Calculated properties

orthorhombic perovskite SmScO₃(100) surface | r2SCAN | surface energy: 1.52 J/m2
SrNi2P4 (I4/mmm), (321) surface, no spin | r2SCAN | work function: 3.88 eV
AuInSe₂ (I-42m, tetragonal) | HSEsol | theoretical least direct gap: 2.68 eV | theoretical band gap with spin-orbit coupling: 2.34 eV | density: 6.97 g/cm³ | energy above competing phases: -11 meV/atom
Ag₆Mo₂O₉ (R-3m, rhombohedral) | r2SCAN+U | volume: 15.2 Å³/atom